subsurface interstitial C under the N-terminated ε-TaN(10-11) surface, C in its lowest-energy position at depths up to 2.15 Å, 1.2 atoms nm⁻² by rev-vdW-DF2 (remark: this method missed its lab check on pure metals; a host atom moved far off its site; metastable, as a structure with a displaced host atom lies lower) => absorption energy (C taken from gaseous CH4 minus 2 H2, negative if exothermic) 2.44 eV, energy relative to C on the surface 0.66 eV
subsurface interstitial B under the Ru(10-10) surface, 1.4 B atoms/nm², most stable site up to 2.15 Å deep by rev-vdW-DF2 (remark: this method missed its lab check on pure metals; a host atom moved far off its site) => absorption energy (B taken from gaseous BH3 minus 3/2 H2, negative if exothermic) -0.65 eV, energy relative to B on the surface 0.70 eV
Si-terminated NbSi2(10-12) with subsurface interstitial S, S in its lowest-energy position at depths up to 2.15 Å, 1.0 atoms nm⁻² by BEEF-vdW on rescaled rev-vdW-DF2 geometries (remark: the same calculation in rev-vdW-DF2 missed its lab check on pure metals; a host atom moved far off its site; metastable, as a structure with a displaced host atom lies over 1 eV lower) => absorption energy (S taken from gaseous H2S minus H2, negative if exothermic) 3.21 eV, energy relative to S on the surface 5.23 eV
Sc-terminated ScSi(010) with subsurface interstitial N, cell axes with c < a < b, N density 1.7 nm⁻², best site from 0 to 2.15 Å into the slab by r2SCAN+rVV10 on rescaled rev-vdW-DF2 geometries (remark: the same calculation in rev-vdW-DF2 missed its lab check on pure metals) => absorption energy (N taken from gaseous NH3 minus 3/2 H2, negative if exothermic) 0.44 eV
H at a subsurface interstitial site of Al-terminated θ-CuAl2(001), H in its lowest-energy position at depths up to 2.15 Å, 1.4 atoms nm⁻² by r2SCAN+rVV10 on rescaled rev-vdW-DF2 geometries (remark: the same calculation in rev-vdW-DF2 missed its lab check on pure metals) => absorption energy (H taken from gaseous ½ H2, negative if exothermic) 0.44 eV, energy relative to H on the surface 0.49 eV
subsurface interstitial S in stepped Mo(321), 1.8 S nm⁻², minimum-energy site for 2.15 Å ≤ depth ≤ 4.3 Å by rev-vdW-DF2 (remark: this method missed its lab check on pure metals; metastable, as a structure with a displaced host atom lies over 1 eV lower) => absorption energy (S taken from gaseous H2S minus H2, negative if exothermic) 3.42 eV, energy relative to S on the surface 6.38 eV
subsurface interstitial C under the W(100) surface, 1.2 C atoms/nm², most stable site up to 2.15 Å deep by RPBE on rescaled rev-vdW-DF2 geometries (remark: the same calculation in rev-vdW-DF2 missed its lab check on pure metals) => absorption energy (C taken from gaseous CH4 minus 2 H2, negative if exothermic) 2.15 eV, energy relative to C on the surface 2.07 eV
subsurface C interstitial in TiN(100), C in its lowest-energy position at depths up to 2.15 Å, 1.4 atoms nm⁻² by rev-vdW-DF2 (remark: this method missed its lab check on pure metals; a host atom moved far off its site) => absorption energy (C taken from gaseous CH4 minus 2 H2, negative if exothermic) 2.72 eV
subsurface interstitial Cl under the Si-terminated C49-TiSi2(021) surface, axes a < c < b, 1.2 Cl atoms/nm², most stable site up to 2.37 Å deep by r2SCAN+rVV10 on rescaled rev-vdW-DF2 geometries (remark: the same calculation in rev-vdW-DF2 missed its lab check on pure metals; the real surface would probably be partly covered by its own adatoms; metastable, as a structure with a displaced host atom lies over 1 eV lower) => absorption energy (Cl taken from gaseous HCl minus ½ H2, negative if exothermic) 5.57 eV, energy relative to Cl on the surface 7.03 eV
hydrogen interstitial in the subsurface region of Rh(100), 1.7 H nm⁻², minimum-energy site for 2.15 Å ≤ depth ≤ 4.3 Å by RPBE on rescaled rev-vdW-DF2 geometries => absorption energy (H taken from gaseous ½ H2, negative if exothermic) 0.36 eV
boron interstitial in the subsurface region of Cu(110), 1.8 B nm⁻², minimum-energy site for 2.15 Å ≤ depth ≤ 4.3 Å by r2SCAN+rVV10 on rescaled rev-vdW-DF2 geometries (remark: the same calculation in rev-vdW-DF2 missed its lab check on pure metals) => absorption energy (B taken from gaseous BH3 minus 3/2 H2, negative if exothermic) 0.75 eV, energy relative to B on the surface 0.72 eV
interstitially dissolved F in the subsurface region of CoSi2(110) terminated by Co and Si, F in its lowest-energy position at depths up to 2.15 Å, 1.2 atoms nm⁻² by BEEF-vdW on rescaled rev-vdW-DF2 geometries (remark: the same calculation in rev-vdW-DF2 missed its lab check on pure metals) => absorption energy (F taken from gaseous HF minus ½ H2, negative if exothermic) 2.95 eV, energy relative to F on the surface 4.14 eV
sulfur interstitial in the subsurface region of Pd(100), 1.6 S nm⁻², minimum-energy site for 2.15 Å ≤ depth ≤ 4.3 Å by BEEF-vdW on rescaled rev-vdW-DF2 geometries (remark: the same calculation in rev-vdW-DF2 missed its lab check on pure metals) => absorption energy (S taken from gaseous H2S minus H2, negative if exothermic) 0.07 eV, energy relative to S on the surface 2.13 eV